DFT results

Ga6N5P (R3) was studied in DFT (r2SCAN), where its onset of strong absorption (10 per μm) equals 3.692 eV, its reflectance at 589 nm equals 20.74 %, its refractive index at 589 nm equals 2.661, its extinction coefficient at 589 nm equals 0.162, its refractive index at 193 nm equals 2.672 and its extinction coefficient at 193 nm equals 1.546.
Within mTASK, Ca<sub>2</sub>CdO<sub>3</sub> (#164) is found to have an onset of strong absorption (10 per μm) of 5.069 eV, a reflectance at 589 nm of 8.535 %, a refractive index at 589 nm of 1.825, an extinction coefficient at 589 nm of 0.000, a refractive index at 193 nm of 2.060 and an extinction coefficient at 193 nm of 0.321.
Within hybrid DFT (HSE06), Cu<sub>2</sub>InAlS<sub>4</sub> (#42) is found to have an onset of strong absorption (10 per μm) of 3.432 eV, a reflectance at 589 nm of 19.05 %, a refractive index at 589 nm of 2.542, an extinction coefficient at 589 nm of 0.124, a refractive index at 193 nm of 2.444 and an extinction coefficient at 193 nm of 1.619.
Cd5BeS3Te3 (Cm) was studied in DFT (r2SCAN), where its onset of strong absorption (10 per μm) equals 2.894 eV, its reflectance at 589 nm equals 22.98 %, its refractive index at 589 nm equals 2.830, its extinction coefficient at 589 nm equals 0.172, its refractive index at 193 nm equals 1.912 and its extinction coefficient at 193 nm equals 2.030.
Within M06-SX, AlGeS<sub>3</sub> (#162) is found to have an onset of strong absorption (10 per μm) of 3.820 eV, a reflectance at 589 nm of 19.95 %, a refractive index at 589 nm of 2.615, an extinction coefficient at 589 nm of 0.000, a refractive index at 193 nm of 2.956 and an extinction coefficient at 193 nm of 1.399.
Within hybrid DFT (HSE06), La<sub>2</sub>SSe<sub>2</sub> (#63) is found to have an onset of strong absorption (10 per μm) of 2.860 eV, a reflectance at 589 nm of 25.51 %, a refractive index at 589 nm of 3.041, an extinction coefficient at 589 nm of 0.016, a refractive index at 193 nm of 2.187 and an extinction coefficient at 193 nm of 2.232.
Within hybrid DFT (HSE06), SiP (Pnnm) is found to have an onset of strong absorption (10 per μm) of 2.430 eV, a reflectance at 589 nm of 33.51 %, a refractive index at 589 nm of 3.740, an extinction coefficient at 589 nm of 0.182, a refractive index at 193 nm of 2.445 and an extinction coefficient at 193 nm of 2.836.
SrSnO3 (Imma) was studied in DFT (LDA), where its onset of strong absorption (10 per μm) equals 3.196 eV, its reflectance at 589 nm equals 15.63 %, its refractive index at 589 nm equals 2.308, its extinction coefficient at 589 nm equals 0.006, its refractive index at 193 nm equals 2.471 and its extinction coefficient at 193 nm equals 0.753.
Within hybrid DFT (HSE06), CsKAs<sub>2</sub>F<sub>8</sub> (#5) is found to have an onset of strong absorption (10 per μm) of 6.513 eV, a reflectance at 589 nm of 3.983 %, a refractive index at 589 nm of 1.499, an extinction coefficient at 589 nm of 0.000, a refractive index at 193 nm of 1.846 and an extinction coefficient at 193 nm of 0.093.
Within DFT (PBEsol), K substituting for Na in NaAgF2 (P63/mmc) (1 in 8) is found to have an onset of strong absorption (10 per μm) of 4.090 eV, a reflectance at 589 nm of 8.200 %, a refractive index at 589 nm of 1.801, an extinction coefficient at 589 nm of 0.041, a refractive index at 193 nm of 1.618 and an extinction coefficient at 193 nm of 0.651.
Bi<sub>2</sub>OS<sub>2</sub> (#129) was studied in EV93, where its onset of strong absorption (10 per μm) equals 1.644 eV, its reflectance at 589 nm equals 43.37 %, its refractive index at 589 nm equals 4.192, its extinction coefficient at 589 nm equals 1.629, its refractive index at 193 nm equals 1.176 and its extinction coefficient at 193 nm equals 2.146.
Sr2BiNbO6 (R3) was studied in DFT (r2SCAN), where its onset of strong absorption (10 per μm) equals 3.413 eV, its reflectance at 589 nm equals 16.48 %, its refractive index at 589 nm equals 2.367, its extinction coefficient at 589 nm equals 0.000, its refractive index at 193 nm equals 1.993 and its extinction coefficient at 193 nm equals 1.203.